## CuAl2 (copper dialuminide) (I4/mcm), randomly placed Cl atoms on Al sites, 2.9 defects per 100 lattice sites, i.e. 4% of the Al sublattice, static lattice, directionally averaged
LDA + Kubo-Greenwood on PBEsol geometries results
remark: many defects may have changed form on relaxing
residual resistivity: 31.0 μΩ cm
residual resistivity per defect concentration: 11 μΩ cm per % of sites